DFT results

Crystal, Space group, Theory, Calculated band-gap energy [eV]
tetragonal GaAl3N2Sb2, P-4m2, LDA, 0.00